DFT results

compound; functional; transition-state Co–H bond length for the bond being broken [angstrom]; ν_imag of the transition state (magnitude, slab frozen) [cm-1]; Q_ads^TS (Bader, net) [e]; ZPE correction to the forward barrier [eV]
CoH(PF3)* → Co(PF3)* + H* on the Si-terminated CoSi2(111) surface; rev-vdW-DF2; 2.18; 595; -0.39; -0.04
bond scission of adsorbed CoH(PF3) that gives Co(PF3)* and H* on cobalt (0001); rev-vdW-DF2; 2.02; 381; -0.20; -0.03